Q: What does LAK with a full core hole on r²SCAN geometries give for the mean spectrum of 8 random O atoms in amorphous-phase InGaZnO₄ (quenched sample no. 2, free of defects, convolved with a 1 eV broadening function, energies calibrated on the observed peak of ZnO) (remark: not checked against measurements; a learned potential made the glass)?
A: The oxygen K-edge photoabsorption cross section at peak 1 of 2 is 0.88 Mb and the absolute height of the 2nd of 2 peaks in the oxygen K-edge absorption spectrum is 0.80 Mb.